Within DFT (r2SCAN), V3Ru (space group Fm-3m) is found to have a C11 of 431 GPa, a C12 of 146 GPa and a C44 of 68.0 GPa. α-TiNBr (space group Pmmn) was studied in r2SCAN+rVV10, where its shear modulus G equals 35.3 GPa, its Young's modulus of elasticity equals 85.5 GPa, its Poisson's ratio σ equals 0.21, its crystallographic density D_x equals 4.30 g cm⁻³, its bulk modulus equals 31.8 GPa and its universal elastic anisotropy (A_U) equals 6.0. Within DFT (r2SCAN), Ti6CuSe2 (space group P-62m) is found to have a minimum titanium–copper bond distance d_min of 2.44 Å and a minimum titanium–selenium bond distance d_min of 2.62 Å. ternary skutterudite Rh2Ge3S3 (space group R-3) was studied in DFT (r2SCAN), where its first-order pressure coefficient of the electronic gap equals -3.3 meV/GPa, its computed derivative of the band gap with respect to ln V equals 0.40 eV and its bulk modulus equals 122 GPa.